orthorhombic CuAuIn<sub>2</sub>S<sub>4</sub> (Fmm2), In antisite on the Cu site (In<sub>Cu</sub>); r²SCAN with HSE06 band edges (remark: further charges may be stable); (+2/+1) level relative to the valence band maximum: 1.66 eV; (+2/+1) level's depth below the conduction band minimum: 0.10 eV; (+1/0) level relative to the valence band maximum: 1.70 eV; (+1/0) level's depth below the conduction band minimum: 0.06 eV
trigonal SrSnTeO<sub>6</sub> (P312), F-on-O substitution (F<sub>O</sub>); HSE; (+1/0) level relative to the valence band maximum: 3.47 eV; (+1/0) level's depth below the conduction band minimum: 1.13 eV; (0/-1) level relative to the valence band maximum: 3.53 eV; (0/-1) level's depth below the conduction band minimum: 1.06 eV